Calculated properties

Hf2Co in I4/mcm by r²SCAN → density of electronic states g(E) within roughly 0.2 eV on either side of the Fermi level 0.942 states/eV per atom